Cs2AuAs (Cmcm, orthorhombic) by DFT-PBEsol (remark: doubtful) => static k value 14.2
Rb2CaMgAs2 (P-4m2, tetragonal) by DFT-PBEsol (remark: doubtful) => static k value 12.2
InAl3P4 (Amm2, orthorhombic), -2% biaxial strain in the (100) plane by DFT-PBEsol (remark: doubtful) => static k value 11.1
Mg4Te2I3Br (Cm, monoclinic) by r2SCAN+D3(BJ)-ATM => static k value 10.2
cubic double perovskite BYNO by DFT-PBEsol (remark: doubtful) => static k value 81.0; vs measured: static permittivity = 29 (ceramic, 300 K, at 4.9 GHz)
PbSb2O6-type SrSb2O6 (P-31m) by DFT-PBEsol => static k value 9.2
C7H6N4Te (P-1, triclinic) by r2SCAN+D4 => static k value 4.1
GaAlP2 (P3m1, trigonal), +2% biaxial strain in the (0001) plane by DFT-PBEsol (remark: doubtful) => static k value 11.9
Zr2PtNiSi2 (R3m, rhombohedral) by DFT-PBEsol (remark: doubtful) => static k value 23.0
ZrTiS4 (I-4, tetragonal) by DFT-PBEsol => static k value 10.0
osmium tetraphosphide (OsP4) (C222_1, orthorhombic) by DFT-PBEsol (remark: doubtful) => static k value 23.4
MgZn3Se4 (P3m1, trigonal) by DFT-PBEsol => static k value 9.5
CsPdO6Cl (P312, trigonal) by DFT-PBEsol => static k value 9.4
Al2PAs (R-3m) by DFT-PBEsol (remark: doubtful) => static k value 14.5
Al6MoO12 (R-3, rhombohedral) by DFT-PBEsol => static k value 25.1
InAlO3 (R3c, rhombohedral), -3% biaxial strain in the (10-10) plane by DFT-PBEsol => static k value 14.3
Na2PtC6N6 (P-31m) by DFT-PBEsol => static k value 3.9
Ba2TiSnO6 (Fm-3m, cubic), -2.25% biaxial strain in the (001) plane by DFT-PBEsol => static k value 30.8
Rb2CdSnTe4 (I-42m) by DFT-PBEsol (remark: doubtful) => static k value 11.4
Pb2HgS2Te (Cm, monoclinic) by DFT-PBEsol (remark: doubtful) => static k value 41.4
SnMg2F6 (P-62m, hexagonal) by DFT-PBEsol => static k value 13.0
β-quartz silicon dioxide by DFT (r2SCAN) => static k value 4.3; vs measured: SiO2 (phase not stated): static permittivity = 3.9
Cs2TlRhCl6 (Fm-3m) by DFT-PBEsol => static k value 11.4
Sr2SiCN4 (C2/m, monoclinic), -2.4% biaxial strain in the (001) plane by DFT-PBEsol => static k value 8.1
KNa4Br5 (Immm, orthorhombic) by DFT-PBEsol => static k value 7.3
anatase (titania), +2% biaxial strain in the (001) plane, other dimensions held by DFT-PBEsol => static k value 105.2; vs measured: unstrained TiO2 (anatase, I41/amd): static permittivity = 31
NaSbO2 (C2/c) by DFT-PBEsol (remark: doubtful) => static k value 15.2
lithium barium hydride (LiBaH3) (Pm-3m, cubic) by PBEsol+D3(BJ) => static k value 12.6
2H-CuGaO2 (P63/mmc) by DFT-PBEsol => static k value 10.4
ScAsO3 (R3m, rhombohedral) by DFT-PBEsol => static k value 9.9
Be3Zn3Se5Te (P3m1, trigonal) by DFT-PBEsol (remark: doubtful) => static k value 9.3
double perovskite LiLa2TaO6 by DFT-PBEsol => static k value 30.7